{"compound": "intermetallic IrAl", "space_group": "Pm3̄m", "system": "unsupported (110) film with a thickness of 0.85 nm, made, 4 atomic layers", "method": "PBEsol on rescaled r2SCAN geometries", "remark": "not checked against measurements", "per-atom excess energy E_exc vs. bulk (0 K) [eV/atom]": 0.430, "energy relative to bulk, normalised to the nominal surface area (T = 0 K) [J/m²]": 2.18}
{"compound": "NO adsorbate on 4H-SiC(0001) with a complete Si–H termination layer", "system": "coverage 1.02 per nm², intact", "method": "r2SCAN+rVV10", "remark": "at best metastable, as a reacted form is lower in r2SCAN+rVV10", "Bader charge on the adsorbate (net, positive for electron loss) [e]": -0.01, "ΔE_vac on adsorption [eV]": -0.01, "absolute value of the Hirshfeld magnetic moment on the adsorbate [Bohr magnetons]": 0.99}
{"compound": "bare Si(100) in the p(2×2) buckled-dimer reconstruction", "system": "surface Si atom (bonded to 3 Si, and to F of the adsorbate; 0.3 Å below the adsorbate-free surface's top heavy atom; one of 2 alike) beside reacted F2 (split into 2 × F (on Si)), coverage 0.85 per nm²", "method": "PBEsol ΔSCF on r2SCAN+rVV10 geometries", "remark": "other products may be lower", "Si 2p3/2 XPS peak position on a binding-energy scale zeroed at the adsorbate-free surface's vacuum level and calibrated with one measured line [eV]": 105.25, "Si 2p3/2 core-level shift with respect to the substrate line [eV]": 0.91}
{"compound": "P42/mnm SnO₂ containing 5.7×10²⁰ Ti atoms/cm³ in place of 2.08% of the Sn atoms", "system": "periodic array of neutral dopants, at the undoped r2SCAN lattice, no spin-orbit coupling", "method": "LAK on r2SCAN geometries", "remark": "not checked against measurements", "mean energy of the second-lowest Ti d level in the conduction band (above the valence band edge) [eV]": 3.65, "bottom of the second-lowest Ti d level in the conduction band (above the valence band edge) [eV]": 3.57, "top of the second-lowest Ti d level in the conduction band (above the valence band edge) [eV]": 3.75, "filling of the second-lowest Ti d level in the conduction band [%]": 0.0, "share on Ti of the second-lowest Ti d level in the conduction band [%]": 73}